Task: estimate the PBE+D3(BJ) result for the (11-20) surface of Na3LiS4 [P-6m2] (4.3 Å film) (remark: doubtful: it includes the strain energy of another functional's geometry).
Answer: surface energy per unit area 0.5 J m-2

Q: What does r2SCAN meta-GGA give for a sheet of AlGa3Te4?
A: The ionization energy is 5.2 eV.

Q: What does DFT (PBEsol) give for a neutral C vacancy (VC) in SiC [Imm2] (under -3% of biaxial strain in the (110) plane, 32-atom cell)?
A: The calculated widest DOS gap near the Fermi level E_F is 1.020 eV and the calculated HOMO-LUMO energy gap ΔE_HL is 0.000 eV.
As measured, undoped SiC (α, P63mc) has a band gap of 3.03 eV (0 K, indirect).

Q: What does RPBE give for Li8Pt8ZnGa15 intermetallic [F-43m]?
A: The D(E) averaged from about 0.4 eV below to about 0.4 eV above E_F is 0.234 states/eV per atom.

Q: What does DFT (PBEsol) give for GaAlNAs (11-20) [R3m] (5.4 Å film) (remark: doubtful: it includes the strain energy of another functional's geometry)?
A: The surface energy per unit area is 0.6 J m-2.

Task: estimate the DFT (PBE) result for Ga3P2Sb [Imm2].
Answer: formation energy from the elements -0.3 eV per atom

Task: estimate the DFT (PBE) result for ordered Sc0.6Al0.2In0.2N [Cm] (remark: doubtful: it includes the strain energy of another functional's geometry).
Answer: energy of mixing ΔE_mix (reference states: Sc3In2N5 and Sc3Al2N5, both in space group C2/m) 27.92 meV/atom

Q: What does DFT (PBE) give for the (100) surface of Ga3Al2As5 [Imm2] (6.1 Å film)?
A: The CBM depth below vacuum is 4.8 eV.

Task: estimate the DFT (PBE) result for a neutral Ti vacancy (VTi) in hafnium titanium nitride HfTi2N3 [P-3m1] (24-atom cell, from the pure elements).
Answer: formation energy E_f 3.1 eV

Q: What does SCAN give for S substituting for Cl (S(Cl)) in a sheet of ordered VCl1.5Br1.5 (16.7% S) (remark: doubtful: the cells may differ in a second way, such as a distortion that only some of them made, so their differences needn't come from the stated change)?
A: The ionization energy is 6.7 eV.

Task: estimate the DFT (PBE) result for a neutral Ru vacancy (next to 4 Al, 3 Nb and 1 Ti) in TiNbRu4Al2 [R-3m] (32-atom cell, from the pure elements).
Answer: formation energy E_f 2.3 eV

Task: estimate the SevenNet-0 (machine-learned potential) result for a neutral P antisite on the Al site (PAl) (next to 1 As and 3 Sb) in Al6As2PSb3 [P31m] (36-atom cell, from the pure elements).
Answer: formation energy E_f 1.3 eV